Computed values

| Crystal | System | Theory | Cl-Ta-N bond angle (min.) [degrees] | θ<sub>max</sub>(Cl–Ta–N) [degrees] | ∠N–Ta–N [degrees] |
|---|---|---|---|---|---|
| gaseous TaCl4(Me-amd)⁻ | doublet, anion of: tetrachloro(N,N'-dimethylacetamidinato)tantalum | ωB97X-D3(BJ) | 87 | 150 | 60 |